{"formula": "grain boundary diffusion of P along the Σ5 (210)[001] symmetric tilt grain boundary in fcc Cu", "xc": "RPBE", "remark": "the same calculation in r2SCAN missed its lab check", "P_Cu–V_Cu pair migration barrier along [001] [eV]": 0.72, "P_Cu–V_Cu pair migration barrier along [1-20] [eV]": 0.96, "E_m(P_i) along [001], interstitial or interstitialcy [eV]": 0.67, "E_m(P_i) along [1-20], interstitial or interstitialcy [eV]": 1.09}